DFT results

Calculations on germanium tetrahydride (P212121) with GW (G0W0@HSE06) yield a strong optical absorption onset E_onset at 10 μm⁻¹ of 9.782 eV, a reflectance at 589 nm of 4.219 %, an index of refraction n for 589 nm light of 1.517, an extinction coefficient k at 589 nm of 0.000, an index of refraction n for 193 nm light of 1.658 and an extinction coefficient k at 193 nm of 0.000.

With evGW0@r2SCAN, we obtain for Na2Se5 (C2/m) (shear strain of +2.25% between the [001] and [010] directions) a strong optical absorption onset E_onset at 10 μm⁻¹ of 2.134 eV, a reflectance at 589 nm of 35.33 %, an index of refraction n for 589 nm light of 3.879, an extinction coefficient k at 589 nm of 0.430, an index of refraction n for 193 nm light of 1.467 and an extinction coefficient k at 193 nm of 1.480.

Calculations on hafnium germanate (C2/m) with GGA-PBEsol yield a strong optical absorption onset E_onset at 10 μm⁻¹ of 4.687 eV, a reflectance at 589 nm of 12.20 %, an index of refraction n for 589 nm light of 2.074, an extinction coefficient k at 589 nm of 0.000, an index of refraction n for 193 nm light of 2.525 and an extinction coefficient k at 193 nm of 1.007.

With r2SCAN meta-GGA, we obtain for CsRbK2Cl4 (P2/m) a strong optical absorption onset E_onset at 10 μm⁻¹ of 6.479 eV, a reflectance at 589 nm of 5.228 %, an index of refraction n for 589 nm light of 1.593, an extinction coefficient k at 589 nm of 0.000, an index of refraction n for 193 nm light of 1.962 and an extinction coefficient k at 193 nm of 0.132.